Simulation summary

crystal & symmetry & case & method & result \\
\hline
Bi$_2$Eu$_2$Yb$_2$O & I4/mmm & +4.5% biaxial strain in the (001) plane, other dimensions held & DFT (PBEsol) & mean NN distance 2.739 Å; smallest first-neighbour distance of bismuth 3.308 Å; longest center-to-vertex distance in the Bi coordination polyhedron 3.466 Å \\
Sn4SSe2Te & P4mm & on the lattice of Pb4SSe2Te & DFT (PBEsol) & mean NN distance 2.847 Å; first-shell ⟨d⟩ at the Sn site 3.064 Å \\
ZnPdLa$_2$Sb$_2$O$_2$ & P$\bar{4}$m2 & on the lattice of La2PdZnAs2O2 & r2SCAN meta-GGA & mean NN distance 2.492 Å; mean bond length between the Sb site and its 4 nearest neighbours 2.630 Å \\
Cu$_2$Ni$_3$Co$_3$Nb$_4$ & Pm & on the lattice of Nb4Co3Ni3Al2 & r2SCAN meta-GGA & mean NN distance 2.487 Å; mean bond length between the Cu site and its 6 nearest neighbours 2.391 Å \\
Cd$_2$Hg$_3$S$_5$ & R3m & on the lattice of Pb3Cd2S5 & r²SCAN+rVV10 & mean NN distance 2.500 Å; mean bond length between the Hg site and its 3 nearest neighbours 2.490 Å \\
AgSrSb & P$\bar{6}$m2 & on the lattice of BaAgSb & r2SCAN meta-GGA & mean NN distance 3.079 Å; mean bond length between the Sr site and its 12 nearest neighbours 3.655 Å \\
TaVO5 & Pmc21 & on the lattice of TaNbO5 & r2SCAN meta-GGA & mean NN distance 1.781 Å; mean bond length between the V site and its 5 nearest neighbours 1.847 Å \\
MoTiZrO$_6$ & Cm & on the lattice of HfZrMoO6 & r2SCAN meta-GGA & mean NN distance 2.029 Å; mean bond length between the Ti site and its 7 nearest neighbours 2.119 Å \\
Ni$_2$Pt$_5$Co$_2$Pd & P2/m & +2% uniaxial strain along [100], other dimensions held & r2SCAN meta-GGA & mean NN distance 2.637 Å; smallest first-neighbour distance of nickel 2.647 Å; longest center-to-vertex distance in the Ni coordination polyhedron 2.790 Å \\
C$_4$O$_2$Se$_4$ & P2$_1$/c & on the lattice of C4O2S4 & HSE06+D3 & mean NN distance 1.498 Å; mean bond length between the Se site and its 2 nearest neighbours 1.893 Å \\
MgMo$_3$ & Pm$\bar{3}$n & on the lattice of Mo3Zn & r2SCAN meta-GGA & mean NN distance 2.537 Å; mean bond length between the Mg site and its 12 nearest neighbours 2.755 Å \\
CaIn3 & Pm-3m & on the lattice of CaPb3 & r2SCAN meta-GGA & mean NN distance 3.481 Å; mean bond length between the In site and its 12 nearest neighbours 3.481 Å \\
MnMoCaP$_2$ & I$\bar{4}$m2 & on the lattice of CaCrMnP2 & DFT (PBEsol) & mean NN distance 2.459 Å; mean bond length between the Mo site and its 4 nearest neighbours 2.335 Å \\
V$_5$Ge & Cmmm & +1.5% biaxial strain in the (100) plane, other dimensions held & r2SCAN meta-GGA & mean NN distance 2.591 Å; smallest first-neighbour distance of vanadium 2.567 Å; longest center-to-vertex distance in the V coordination polyhedron 3.193 Å \\
BaSrNi2Sn2 & Cm & +1.5% biaxial strain in the (001) plane, other dimensions held & r2SCAN meta-GGA & mean NN distance 2.670 Å; smallest first-neighbour distance of barium 2.979 Å; longest center-to-vertex distance in the Ba coordination polyhedron 2.979 Å \\
CuNb$_7$ & I4/mmm & +3.6% shear strain between [001] and [100] & r2SCAN meta-GGA & mean NN distance 2.763 Å; smallest first-neighbour distance of copper 2.780 Å; longest center-to-vertex distance in the Cu coordination polyhedron 2.849 Å \\